r2SCAN meta-GGA predicts that Ga27As25N2 (R3m) has an orbital-resolved DOS at EF for Ga 4s (eV⁻¹ per Ga atom) of 0.00, an orbital-resolved DOS at EF for Ga 4p (eV⁻¹ per Ga atom) of 0.001, an orbital-resolved DOS at EF for As 4s (eV⁻¹ per As atom) of 0.00, an orbital-resolved DOS at EF for As 4p (eV⁻¹ per As atom) of 0.004 and an orbital-resolved DOS at EF for N 2p (eV⁻¹ per N atom) of 0.001.

r2SCAN meta-GGA predicts that the La-Ni-In compound LaNi5In7 (Imm2) has an orbital-resolved DOS at EF for La 5d (eV⁻¹ per La atom) of 0.70, an orbital-resolved DOS at EF for La 4f (eV⁻¹ per La atom) of 0.048, an orbital-resolved DOS at EF for Ni 3d (eV⁻¹ per Ni atom) of 0.77, an orbital-resolved DOS at EF for In 5s (eV⁻¹ per In atom) of 0.040 and an orbital-resolved DOS at EF for In 5p (eV⁻¹ per In atom) of 0.24.

r2SCAN meta-GGA gives the La-Mg-Zn compound La3Mg3Zn8 (Immm) an orbital-resolved DOS at EF for La 5d (eV⁻¹ per La atom) of 1.38, an orbital-resolved DOS at EF for La 4f (eV⁻¹ per La atom) of 0.12 and an orbital-resolved DOS at EF for Zn 3d (eV⁻¹ per Zn atom) of 0.009.

r2SCAN meta-GGA gives the Y-Ru-Zn compound Y2Ru3Zn (R-3m) an orbital-resolved DOS at EF for Y 4d (eV⁻¹ per Y atom) of 0.44, an orbital-resolved DOS at EF for Ru 4d (eV⁻¹ per Ru atom) of 0.67 and an orbital-resolved DOS at EF for Zn 3d (eV⁻¹ per Zn atom) of 0.019.

r2SCAN meta-GGA predicts that the Co-Pt compound Co5Pt (Cmmm) has an orbital-resolved DOS at EF for Co 3d (eV⁻¹ per Co atom) of 0.64 and an orbital-resolved DOS at EF for Pt 5d (eV⁻¹ per Pt atom) of 0.31.

r2SCAN meta-GGA gives Hf5PdZn4 (P4/mmm) an orbital-resolved DOS at EF for Hf 5d (eV⁻¹ per Hf atom) of 0.63, an orbital-resolved DOS at EF for Pd 4d (eV⁻¹ per Pd atom) of 0.36 and an orbital-resolved DOS at EF for Zn 3d (eV⁻¹ per Zn atom) of 0.009.

r2SCAN meta-GGA predicts that the Zr-Ti-Au compound Zr2TiAu (Ama2) has an orbital-resolved DOS at EF for Zr 4d (eV⁻¹ per Zr atom) of 0.94, an orbital-resolved DOS at EF for Ti 3d (eV⁻¹ per Ti atom) of 1.16 and an orbital-resolved DOS at EF for Au 5d (eV⁻¹ per Au atom) of 0.11.

r2SCAN meta-GGA gives nickel gallium arsenide (Ni6GaAs) (P4/mmm) an orbital-resolved DOS at EF for Ni 3d (eV⁻¹ per Ni atom) of 0.69, an orbital-resolved DOS at EF for Ga 4s (eV⁻¹ per Ga atom) of 0.011, an orbital-resolved DOS at EF for Ga 4p (eV⁻¹ per Ga atom) of 0.056, an orbital-resolved DOS at EF for As 4s (eV⁻¹ per As atom) of 0.001 and an orbital-resolved DOS at EF for As 4p (eV⁻¹ per As atom) of 0.13.

r2SCAN meta-GGA gives the Fe-Pt compound Fe2Pt3 (Fdd2) an orbital-resolved DOS at EF for Fe 3d (eV⁻¹ per Fe atom) of 0.84 and an orbital-resolved DOS at EF for Pt 5d (eV⁻¹ per Pt atom) of 0.32.

r2SCAN meta-GGA predicts that the Ta-Nb-Cr-Mn compound TaNbCrMn (F-43m) has an orbital-resolved DOS at EF for Ta 5d (eV⁻¹ per Ta atom) of 0.24, an orbital-resolved DOS at EF for Nb 4d (eV⁻¹ per Nb atom) of 0.26, an orbital-resolved DOS at EF for Cr 3d (eV⁻¹ per Cr atom) of 0.74 and an orbital-resolved DOS at EF for Mn 3d (eV⁻¹ per Mn atom) of 0.48.

r2SCAN meta-GGA predicts that strontium copper arsenide (SrCu2As2) (P4/nmm) has an orbital-resolved DOS at EF for Sr 4d (eV⁻¹ per Sr atom) of 0.15, an orbital-resolved DOS at EF for Cu 3d (eV⁻¹ per Cu atom) of 0.20, an orbital-resolved DOS at EF for As 4s (eV⁻¹ per As atom) of 0.027 and an orbital-resolved DOS at EF for As 4p (eV⁻¹ per As atom) of 0.48.

r2SCAN meta-GGA gives the Zr-V-Ir compound Zr2VIr3 (P63/mmc) an orbital-resolved DOS at EF for Zr 4d (eV⁻¹ per Zr atom) of 1.02, an orbital-resolved DOS at EF for V 3d (eV⁻¹ per V atom) of 1.44 and an orbital-resolved DOS at EF for Ir 5d (eV⁻¹ per Ir atom) of 0.53.

r2SCAN meta-GGA gives HfTi6Nb (Amm2) an orbital-resolved DOS at EF for Hf 5d (eV⁻¹ per Hf atom) of 0.76, an orbital-resolved DOS at EF for Ti 3d (eV⁻¹ per Ti atom) of 0.93 and an orbital-resolved DOS at EF for Nb 4d (eV⁻¹ per Nb atom) of 0.66.

r2SCAN meta-GGA gives the Hf-Co-Pd compound Hf2Co2Pd (P4/mbm) an orbital-resolved DOS at EF for Hf 5d (eV⁻¹ per Hf atom) of 0.64, an orbital-resolved DOS at EF for Co 3d (eV⁻¹ per Co atom) of 0.39 and an orbital-resolved DOS at EF for Pd 4d (eV⁻¹ per Pd atom) of 0.14.

r2SCAN meta-GGA predicts that the Ni-Pd-Sn compound Ni3Pd3Sn2 (Pmmm) has an orbital-resolved DOS at EF for Ni 3d (eV⁻¹ per Ni atom) of 0.67, an orbital-resolved DOS at EF for Pd 4d (eV⁻¹ per Pd atom) of 0.26, an orbital-resolved DOS at EF for Sn 5s (eV⁻¹ per Sn atom) of 0.024 and an orbital-resolved DOS at EF for Sn 5p (eV⁻¹ per Sn atom) of 0.048.

r2SCAN meta-GGA gives manganese germanide (Mn13Ge2) (P-1) an orbital-resolved DOS at EF for Mn 3d (eV⁻¹ per Mn atom) of 0.44, an orbital-resolved DOS at EF for Ge 4s (eV⁻¹ per Ge atom) of 0.030 and an orbital-resolved DOS at EF for Ge 4p (eV⁻¹ per Ge atom) of 0.23.

r2SCAN meta-GGA gives O3-TiNaS2 (R-3m) an orbital-resolved DOS at EF for Ti 3d (eV⁻¹ per Ti atom) of 0.86 and an orbital-resolved DOS at EF for S 3p (eV⁻¹ per S atom) of 0.080.

r2SCAN meta-GGA gives Mg2Ag7 (Cmcm) an orbital-resolved DOS at EF for Ag 4d (eV⁻¹ per Ag atom) of 0.030.

r2SCAN meta-GGA predicts that TiTaInC (P-3m1) has an orbital-resolved DOS at EF for Ti 3d (eV⁻¹ per Ti atom) of 0.38, an orbital-resolved DOS at EF for Ta 5d (eV⁻¹ per Ta atom) of 0.67, an orbital-resolved DOS at EF for In 5s (eV⁻¹ per In atom) of 0.009, an orbital-resolved DOS at EF for In 5p (eV⁻¹ per In atom) of 0.088 and an orbital-resolved DOS at EF for C 2p (eV⁻¹ per C atom) of 0.035.

r2SCAN meta-GGA predicts that the Y-Rh-Pt compound YRh2Pt3 (Cmmm) has an orbital-resolved DOS at EF for Y 4d (eV⁻¹ per Y atom) of 0.18, an orbital-resolved DOS at EF for Pt 5d (eV⁻¹ per Pt atom) of 0.44 and an orbital-resolved DOS at EF for Rh 4d (eV⁻¹ per Rh atom) of 1.02.

r2SCAN meta-GGA gives the Y-Sc compound YSc7 (Fm-3m) an orbital-resolved DOS at EF for Y 4d (eV⁻¹ per Y atom) of 0.92 and an orbital-resolved DOS at EF for Sc 3d (eV⁻¹ per Sc atom) of 0.91.

r²SCAN+rVV10 predicts that CaLa5P6 (C2/m) has an orbital-resolved DOS at EF for Ca 3d (eV⁻¹ per Ca atom) of 0.19, an orbital-resolved DOS at EF for La 5d (eV⁻¹ per La atom) of 0.16, an orbital-resolved DOS at EF for La 4f (eV⁻¹ per La atom) of 0.12 and an orbital-resolved DOS at EF for P 3p (eV⁻¹ per P atom) of 0.92.

r2SCAN meta-GGA gives Hf6RuGa2 (P-62m) an orbital-resolved DOS at EF for Hf 5d (eV⁻¹ per Hf atom) of 1.04, an orbital-resolved DOS at EF for Ru 4d (eV⁻¹ per Ru atom) of 0.43, an orbital-resolved DOS at EF for Ga 4s (eV⁻¹ per Ga atom) of 0.016 and an orbital-resolved DOS at EF for Ga 4p (eV⁻¹ per Ga atom) of 0.26.

r2SCAN meta-GGA gives yttrium ruthenium selenide (Y6RuSe5) (C2/m) an orbital-resolved DOS at EF for Y 4d (eV⁻¹ per Y atom) of 0.69, an orbital-resolved DOS at EF for Ru 4d (eV⁻¹ per Ru atom) of 0.20 and an orbital-resolved DOS at EF for Se 4p (eV⁻¹ per Se atom) of 0.056.

r2SCAN meta-GGA gives the Sc-Rh-Ga compound Sc2RhGa2 (C2/m) an orbital-resolved DOS at EF for Sc 3d (eV⁻¹ per Sc atom) of 0.67, an orbital-resolved DOS at EF for Rh 4d (eV⁻¹ per Rh atom) of 0.36, an orbital-resolved DOS at EF for Ga 4s (eV⁻¹ per Ga atom) of 0.027 and an orbital-resolved DOS at EF for Ga 4p (eV⁻¹ per Ga atom) of 0.42.

r2SCAN meta-GGA gives Pd2AuGa2 (P4/mbm) an orbital-resolved DOS at EF for Pd 4d (eV⁻¹ per Pd atom) of 0.21, an orbital-resolved DOS at EF for Au 5d (eV⁻¹ per Au atom) of 0.066, an orbital-resolved DOS at EF for Ga 4s (eV⁻¹ per Ga atom) of 0.054 and an orbital-resolved DOS at EF for Ga 4p (eV⁻¹ per Ga atom) of 0.33.

r2SCAN meta-GGA gives the Mg-Pt-Zn compound Mg2Pt3Zn (Cmmm) an orbital-resolved DOS at EF for Pt 5d (eV⁻¹ per Pt atom) of 0.13 and an orbital-resolved DOS at EF for Zn 3d (eV⁻¹ per Zn atom) of 0.008.

r2SCAN meta-GGA predicts that the Sr-Co-Sn compound SrCoSn2 (Cmcm) has an orbital-resolved DOS at EF for Sr 4d (eV⁻¹ per Sr atom) of 0.24, an orbital-resolved DOS at EF for Co 3d (eV⁻¹ per Co atom) of 0.94, an orbital-resolved DOS at EF for Sn 5s (eV⁻¹ per Sn atom) of 0.031 and an orbital-resolved DOS at EF for Sn 5p (eV⁻¹ per Sn atom) of 0.26.

r2SCAN meta-GGA gives the Ca-Mg-Sn compound CaMgSn5 (Cmmm) an orbital-resolved DOS at EF for Ca 3d (eV⁻¹ per Ca atom) of 0.33, an orbital-resolved DOS at EF for Sn 5s (eV⁻¹ per Sn atom) of 0.080 and an orbital-resolved DOS at EF for Sn 5p (eV⁻¹ per Sn atom) of 0.43.

r²SCAN+rVV10 predicts that calcium lanthanum selenide (Ca2LaSe3) (Immm) has an orbital-resolved DOS at EF for Ca 3d (eV⁻¹ per Ca atom) of 0.29, an orbital-resolved DOS at EF for La 5d (eV⁻¹ per La atom) of 1.07, an orbital-resolved DOS at EF for La 4f (eV⁻¹ per La atom) of 0.12 and an orbital-resolved DOS at EF for Se 4p (eV⁻¹ per Se atom) of 0.045.

r2SCAN meta-GGA predicts that the Sr-Ga-Sn compound Sr4GaSn3 (Pmm2) has an orbital-resolved DOS at EF for Sr 4d (eV⁻¹ per Sr atom) of 0.26, an orbital-resolved DOS at EF for Ga 4s (eV⁻¹ per Ga atom) of 0.014, an orbital-resolved DOS at EF for Ga 4p (eV⁻¹ per Ga atom) of 0.44, an orbital-resolved DOS at EF for Sn 5s (eV⁻¹ per Sn atom) of 0.011 and an orbital-resolved DOS at EF for Sn 5p (eV⁻¹ per Sn atom) of 0.16.

r²SCAN+rVV10 gives USe2Cl (Cmcm) an orbital-resolved DOS at EF for U 6d (eV⁻¹ per U atom) of 0.064, an orbital-resolved DOS at EF for U 5f (eV⁻¹ per U atom) of 0.87, an orbital-resolved DOS at EF for Se 4p (eV⁻¹ per Se atom) of 0.21 and an orbital-resolved DOS at EF for Cl 3p (eV⁻¹ per Cl atom) of 0.032.